Simulation summary

(110) Mn3Fe surface [Pmmm] by DFT-r2SCAN (remark: on (110), next to Fe and Mn) -> E_a(CO* dissociation, r2SCAN) 1.00 eV, r2SCAN saddle-point energy for CO dissociation -0.59 eV, r²SCAN co-adsorption energy of adjacent CO fragments -1.86 eV
(10-14) HfTiN2 surface [R-3m] by DFT-r2SCAN (remark: on (10−14), C next to Hf, N and Ti, O to Hf) -> E_a(CO* dissociation, r2SCAN) 0.70 eV, r²SCAN co-adsorption energy of adjacent CO fragments -0.35 eV, r2SCAN saddle-point energy for CO dissociation -0.268 eV
(02-21) Hf2NiAl3 surface [R-3m] by DFT-r2SCAN (remark: on (02−21), C next to Al, Hf and Ni, O to Hf) -> E_a(CO* dissociation, r2SCAN) 0.55 eV, r2SCAN saddle-point energy for CO dissociation -1.809 eV
TiW2Re [Immm], (112) surface by DFT-r2SCAN (remark: on (112), C next to Re, Ti and W, O to Ti and W) -> E_a(CO* dissociation, r2SCAN) 0.55 eV, r2SCAN saddle-point energy for CO dissociation -1.95 eV
CaNi5Si3 [Cmcm], (001) surface by DFT-r2SCAN (remark: on (001), C next to Ca and Ni, O to Ca, Ni and Si) -> E_a(CO* dissociation, r2SCAN) 2.03 eV, r2SCAN saddle-point energy for CO dissociation -0.26 eV